Calculated properties

gas-phase dissociative ionization e⁻ + GaMe3(py) → GaMe3⁺ + pyridine + 2 e⁻, py: pyridine
functional: B2GP-PLYP-D3(BJ)//ωB97X-D3(BJ)
remark: not checked against measurements
Eth (thermochemical, 0 K): 9.37 eV

gas-phase dissociative electron attachment e⁻ + V(NtBu)Br3 → VBr3⁻ + NtBu
functional: B2GP-PLYP-D3(BJ)//ωB97X-D3(BJ)
remark: not checked against measurements; the double hybrid and the other functionals disagree
Eth (thermochemical, 0 K): 2.33 eV

gas-phase ion-pair formation e⁻ + LaCp2(SiH3) → LaCp2⁺ + SiH3⁻ + e⁻
functional: PBE0-D3(BJ)//ωB97X-D3(BJ)
remark: not checked against measurements
Eth (thermochemical, 0 K): 5.83 eV

the gas-phase dissociative electron attachment e⁻ + Sc(OH)(OiPr)2 → Sc(OH)(OiPr)⁻ + OiPr
functional: PBE0-D3(BJ)//ωB97X-D3(BJ)
remark: not checked against measurements
Eth (thermochemical, 0 K): 4.21 eV